First-principles data

F<sub>2</sub>MoO<sub>2</sub> (R32, No. 155) by DFT (r2SCAN) -> K<sub>0</sub> 10 GPa
Br<sub>2</sub>Ra (Fm-3m, No. 225) by DFT (r2SCAN) -> mass density 5.18 g/cc, energy above the convex hull of competing phases -869 meV per atom, cohesive energy per atom 3.87 eV atom⁻¹ [experiment: Br2Ra (Pnma): density = 5.79 g/cm³]
CHf<sub>4</sub>N<sub>3</sub> (201) (Cmmm, No. 65) by DFT (r2SCAN) -> workfunction 2.33 eV
S<sub>2</sub>Sn (Fd-3m, No. 227) by DFT (r2SCAN) -> elastic shear modulus 30 GPa, Young's modulus (Y) 73 GPa
Ge<sub>3</sub>Mo<sub>3</sub>Nb<sub>2</sub> (I4/m, No. 87) by DFT (r2SCAN) -> K<sub>0</sub> 215 GPa
ordered Hg<sub>0.75</sub>Zn<sub>0.25</sub>S (Pmn2<sub>1</sub>, No. 31) by r2SCAN+rVV10 -> lattice thermal conductivity κ<sub>a</sub> at 300 K from r2SCAN BTE calculations 0.57 W/mK, BTE-calculated b-direction phonon thermal conductivity κ<sub>ph</sub> at 300 K in r2SCAN 0.50 W/mK, r2SCAN BTE lattice thermal conductivity along c at 300 K 0.55 W/mK, mean free path above which phonons carry half of the heat at 300 K (Boltzmann transport, r²SCAN) 16.0 nm, mean κ<sub>lat</sub> at 300 K with no phonon–isotope scattering (r2SCAN phonon BTE) 0.54 W/mK, relative weight of four-phonon processes in the scattering of heat-conducting phonons at 300 K (r2SCAN Boltzmann transport) 38.0 %
O<sub>6</sub>SiZn<sub>4</sub> (P3, No. 143) by hybrid DFT (HSE06) -> magnetization M 0.00 μ_B/atom
GeO<sub>6</sub>Si<sub>2</sub> (103) (P4<sub>3</sub>2<sub>1</sub>2, No. 96) by DFT (r2SCAN) -> E<sub>surf</sub> 1.54 J m-2
Zr2Tc2C3 (C2/m) by DFT-PBEsol -> elastic shear modulus 140 GPa, Young's modulus (Y) 350 GPa
AlLa<sub>4</sub>O<sub>12</sub>Sc<sub>3</sub> (P-1, No. 2) by DFT (r2SCAN) -> r2SCAN electronic dielectric constant 4.58
BF<sub>7</sub>S (P2<sub>1</sub>3, No. 198) by a learned potential, harmonic, on a structure that the potential relaxed and DFT didn't -> lowest Γ-point optical phonon frequency from a machine-learned potential (negative if imaginary) 35 1/cm, MLIP highest zone-center phonon frequency without the non-analytical correction 1218 1/cm, lowest phonon frequency at cell-doubling wavevectors from a machine-learning potential (negative if imaginary) 21 1/cm, most negative phonon frequency (MLIP, 0 if no imaginary modes) 0 1/cm, highest phonon wavenumber calculated with a machine-learning force field 1239 1/cm, average phonon frequency from a machine-learning interatomic potential 436 1/cm
Co<sub>3</sub>Pt (I4/mmm, No. 139) by DFT (r2SCAN) -> magnetization M 1.56 μ_B/atom